Calculated properties

orthorhombic Cs2Pb2ICl3Br2 (space group Fmmm)
functional: SevenNet-0 (machine-learned potential)
modulus of rigidity (Hill average): 7.30 GPa
polycrystalline Young's modulus (Hill): 19.56 GPa
Γ-point frequency of the computational cell's topmost phonon branch: 228.3 cm-1

monoclinic Li2Ga2SeS3 (space group Cm)
functional: DFT (PBEsol)
remark: doubtful
modulus of rigidity (Hill average): 16.67 GPa
polycrystalline Young's modulus (Hill): 44.25 GPa
VRH Poisson's ratio: 0.328
speed of sound (longitudinal, polycrystalline): 4.434 km/s
polycrystalline transverse sound velocity: 2.245 km/s
Debye temperature from elastic wave velocities: 273.2 K

rhombohedral Cs2HF (space group R-3m)
functional: DFT (PBEsol)
modulus of rigidity (Hill average): 9.14 GPa
polycrystalline Young's modulus (Hill): 23.14 GPa
elastic stiffness c11: 27.89 GPa
elastic stiffness c12: 9.53 GPa
elastic stiffness c13: 12.03 GPa

monoclinic ordered NiGe0.5Si0.5 (space group P21)
functional: PET-OMat-S (machine-learned potential)
modulus of rigidity (Hill average): 32.86 GPa
polycrystalline Young's modulus (Hill): 91.61 GPa

monoclinic Ti2W3 (space group C2/m)
functional: EAM (force field)
modulus of rigidity (Hill average): 92.04 GPa
polycrystalline Young's modulus (Hill): 237.7 GPa
VRH Poisson's ratio: 0.291
speed of sound (longitudinal, polycrystalline): 4.929 km/s
polycrystalline transverse sound velocity: 2.675 km/s
Debye temperature from elastic wave velocities: 347.6 K

orthorhombic PtPd3Ge4 (space group Cmc21)
functional: PET-OMat-S (machine-learned potential)
modulus of rigidity (Hill average): 45.15 GPa
polycrystalline Young's modulus (Hill): 121.1 GPa
Γ-point frequency of the computational cell's topmost phonon branch: 231.9 cm-1
VRH Poisson's ratio: 0.341
speed of sound (longitudinal, polycrystalline): 4.321 km/s
polycrystalline transverse sound velocity: 2.124 km/s

cubic ordered Si0.5Sn0.375Ge0.125 (space group P-43m)
functional: PET-OMat-S (machine-learned potential)
modulus of rigidity (Hill average): 37.38 GPa
polycrystalline Young's modulus (Hill): 91.74 GPa
Γ-point frequency of the computational cell's topmost phonon branch: 349.4 cm-1
excess enthalpy over a mechanical mixture of F-43m SiSn and F-43m SiGe: 22.09 meV atom⁻¹
VRH Poisson's ratio: 0.227
theoretical Vickers hardness (Hv, empirical model): 5.644 GPa

monoclinic CaZnHf2O4F4 (space group Cm)
functional: SevenNet-0 (machine-learned potential)
modulus of rigidity (Hill average): 27.35 GPa
polycrystalline Young's modulus (Hill): 75.42 GPa
Γ-point frequency of the computational cell's topmost phonon branch: 643.1 cm-1

monoclinic In2GaAl3P3N3 (space group Cm)
functional: SevenNet-0 (machine-learned potential)
modulus of rigidity (Hill average): 29.17 GPa
polycrystalline Young's modulus (Hill): 78.27 GPa
Γ-point frequency of the computational cell's topmost phonon branch: 522.1 cm-1
excess enthalpy over a mechanical mixture of P31m In2GaAl3N6 and P31m In2GaAl3P6: 177.3 meV atom⁻¹
VRH Poisson's ratio: 0.342
theoretical Vickers hardness (Hv, empirical model): 4.405 GPa

L12 CuPd3
functional: MEAM (force field)
modulus of rigidity (Hill average): 50.41 GPa
polycrystalline Young's modulus (Hill): 138.6 GPa
Γ-point frequency of the computational cell's topmost phonon branch: 210.2 cm-1
ΔE_mix vs. Fm-3m Pd and Fm-3m Cu: -75.22 meV atom⁻¹
VRH Poisson's ratio: 0.375
speed of sound (longitudinal, polycrystalline): 4.679 km/s

MnFeB2 (space group Pmc21)
functional: MACE-MPA-0 (machine-learned potential)
modulus of rigidity (Hill average): 160.6 GPa
polycrystalline Young's modulus (Hill): 378.9 GPa

trigonal Sn2GeSeTe2 (space group P3m1)
functional: DFT (PBEsol)
modulus of rigidity (Hill average): 27.16 GPa
polycrystalline Young's modulus (Hill): 67.46 GPa
elastic stiffness c11: 89.37 GPa
elastic stiffness c12: 22.02 GPa
elastic stiffness c13: 30.06 GPa

TiRhCoAl (space group P4mm)
functional: PET-OMat-S (machine-learned potential)
modulus of rigidity (Hill average): 68.09 GPa
polycrystalline Young's modulus (Hill): 180.4 GPa
elastic stiffness c11: 239.9 GPa
elastic stiffness c12: 135.6 GPa
elastic stiffness c13: 144.4 GPa
elastic stiffness c33: 216.7 GPa

monoclinic MgGeO3 (space group C2/m)
functional: MACE-MPA-0+D3(BJ) (machine-learned potential)
modulus of rigidity (Hill average): 44.92 GPa
polycrystalline Young's modulus (Hill): 121.9 GPa
Γ-point frequency of the computational cell's topmost phonon branch: 790.3 cm-1
VRH Poisson's ratio: 0.357
speed of sound (longitudinal, polycrystalline): 6.546 km/s
polycrystalline transverse sound velocity: 3.086 km/s
observed: MgGeO3 (ilmenite structure, R-3): longitudinal speed of sound 7.97 km/s (polycrystal), transverse speed of sound 4.21 km/s (polycrystal)

Pb6SSe5 (space group C2/m)
functional: MACE-MPA-0 (machine-learned potential)
modulus of rigidity (Hill average): 21.96 GPa
polycrystalline Young's modulus (Hill): 56.56 GPa
VRH Poisson's ratio: 0.288
speed of sound (longitudinal, polycrystalline): 3.079 km/s
polycrystalline transverse sound velocity: 1.681 km/s
Debye temperature from elastic wave velocities: 180.2 K

tetragonal PtNiGeSi (space group P4mm)
functional: PET-OMat-S (machine-learned potential)
modulus of rigidity (Hill average): 45.44 GPa
polycrystalline Young's modulus (Hill): 123.8 GPa
elastic stiffness c11: 157.9 GPa
elastic stiffness c12: 133.1 GPa
elastic stiffness c13: 125.5 GPa
elastic stiffness c33: 311.9 GPa

Li3NbTe3S (space group R3m)
functional: PET-OMAD-S (machine-learned potential)
modulus of rigidity (Hill average): 4.49 GPa
polycrystalline Young's modulus (Hill): 11.55 GPa
Γ-point frequency of the computational cell's topmost phonon branch: 454.0 cm-1
excess enthalpy over a mechanical mixture of P-43m Li3NbS4 and P-43m Li3NbTe4: -13.08 meV atom⁻¹
VRH Poisson's ratio: 0.286
speed of sound (longitudinal, polycrystalline): 2.081 km/s

orthorhombic NiPtAl14 (space group Cmmm)
functional: PET-OMat-S (machine-learned potential)
modulus of rigidity (Hill average): 31.52 GPa
polycrystalline Young's modulus (Hill): 85.24 GPa
Γ-point frequency of the computational cell's topmost phonon branch: 372.7 cm-1
excess enthalpy over a mechanical mixture of C2/m NiAl7 and C2/m PtAl7: 1.244 meV atom⁻¹

metacinnabar (HgS)
functional: PET-OMAD-S (machine-learned potential)
modulus of rigidity (Hill average): 13.85 GPa
polycrystalline Young's modulus (Hill): 38.51 GPa
elastic stiffness c11: 67.40 GPa
elastic stiffness c12: 53.93 GPa
elastic stiffness c44: 22.35 GPa
VRH Poisson's ratio: 0.390
observed: C11 81.3 GPa (cubic), C12 62.2 GPa (β, 300 K), C44 26.4 GPa (cubic)

rhombohedral ScAlIn2O6 (space group R3)
functional: MACE-MPA-0 (machine-learned potential)
modulus of rigidity (Hill average): 77.34 GPa
polycrystalline Young's modulus (Hill): 201.4 GPa
elastic stiffness c11: 300.1 GPa
elastic stiffness c12: 145.1 GPa
elastic stiffness c13: 102.0 GPa
elastic stiffness c33: 247.0 GPa

monoclinic In3AlGaAsSb4 (space group Cm)
functional: PET-MAD-S 1.6 (machine-learned potential)
modulus of rigidity (Hill average): 24.45 GPa
polycrystalline Young's modulus (Hill): 62.60 GPa
Γ-point frequency of the computational cell's topmost phonon branch: 306.3 cm-1
excess enthalpy over a mechanical mixture of Cm In3Al2AsSb4 and Cm In3Ga2AsSb4: -6.360 meV atom⁻¹

InSb3Se3Te3 (space group Pm)
functional: PET-OMat-S+D3(BJ) (machine-learned potential)
modulus of rigidity (Hill average): 18.98 GPa
polycrystalline Young's modulus (Hill): 49.17 GPa
VRH Poisson's ratio: 0.295

SrCaTi2O6 (space group Fm-3m)
functional: PBEsol+U
modulus of rigidity (Hill average): 117.1 GPa
polycrystalline Young's modulus (Hill): 288.7 GPa

Si5C3 (space group P-43m)
functional: DFT (PBEsol)
remark: doubtful
modulus of rigidity (Hill average): 124.0 GPa
polycrystalline Young's modulus (Hill): 297.6 GPa
ΔE_mix vs. Fd-3m Si and Fd-3m C: 156.0 meV atom⁻¹
VRH Poisson's ratio: 0.200
theoretical Vickers hardness (Hv, empirical model): 18.73 GPa
speed of sound (longitudinal, polycrystalline): 10.62 km/s

InGa2Bi3 (space group P3m1)
functional: MACE-MPA-0 (machine-learned potential)
modulus of rigidity (Hill average): 13.10 GPa
polycrystalline Young's modulus (Hill): 35.11 GPa
elastic stiffness c11: 56.78 GPa
elastic stiffness c12: 26.94 GPa
elastic stiffness c13: 24.17 GPa
elastic stiffness c33: 65.02 GPa

hexagonal Mo3CrN4 (space group P-6m2)
functional: PET-OMat-S (machine-learned potential)
modulus of rigidity (Hill average): 188.7 GPa
polycrystalline Young's modulus (Hill): 473.3 GPa
elastic stiffness c11: 528.0 GPa
elastic stiffness c12: 196.8 GPa
elastic stiffness c13: 180.8 GPa
elastic stiffness c33: 745.2 GPa

PbZnTe2 (space group P63mc)
functional: PET-OMat-S+D3(BJ) (machine-learned potential)
modulus of rigidity (Hill average): 10.16 GPa
polycrystalline Young's modulus (Hill): 26.77 GPa
elastic stiffness c11: 52.89 GPa
elastic stiffness c12: 21.65 GPa
elastic stiffness c13: 12.26 GPa
elastic stiffness c33: 31.58 GPa

monoclinic ordered Hf0.4Zr0.6N (space group C2/m)
functional: SevenNet-0 (machine-learned potential)
modulus of rigidity (Hill average): 97.57 GPa
polycrystalline Young's modulus (Hill): 261.0 GPa
VRH Poisson's ratio: 0.338

PtHgIn (space group P42/mmc)
functional: PET-OMAD-S (machine-learned potential)
modulus of rigidity (Hill average): 13.87 GPa
polycrystalline Young's modulus (Hill): 39.78 GPa
elastic stiffness c11: 117.3 GPa
elastic stiffness c12: 90.61 GPa
elastic stiffness c13: 90.92 GPa
elastic stiffness c33: 120.0 GPa

Th3Rh3AlGa2 (space group Amm2)
functional: PET-MAD-S 1.6 (machine-learned potential)
modulus of rigidity (Hill average): 39.02 GPa
polycrystalline Young's modulus (Hill): 104.8 GPa
Γ-point frequency of the computational cell's topmost phonon branch: 286.6 cm-1
excess enthalpy over a mechanical mixture of P-62m ThRhAl and P-62m ThRhGa: -3.391 meV atom⁻¹
VRH Poisson's ratio: 0.343
speed of sound (longitudinal, polycrystalline): 3.928 km/s

ScInO3 (space group R3c)
functional: SevenNet-l3i5 (machine-learned potential)
modulus of rigidity (Hill average): 64.54 GPa
polycrystalline Young's modulus (Hill): 170.7 GPa
elastic stiffness c11: 265.9 GPa
elastic stiffness c12: 137.3 GPa
elastic stiffness c13: 110.4 GPa
elastic stiffness c33: 211.1 GPa

orthorhombic In2Ga2AlAs5 (space group Imm2)
functional: PET-OMAD-S (machine-learned potential)
modulus of rigidity (Hill average): 29.58 GPa
polycrystalline Young's modulus (Hill): 76.17 GPa